First-principles data

* Ba4BiScTi4O15 [Cmmm]: r2SCAN conduction-band effective mass 1.40 m0
* C13H14Co [Pc]: r2SCAN+rVV10 conduction-band effective mass 5.40 m0
* NaCl-type thallium monoiodide: r2SCAN+rVV10 conduction-band effective mass 0.31 m0
* O₁₁P₂W₂ [Pnma]: r2SCAN conduction-band effective mass 2.90 m0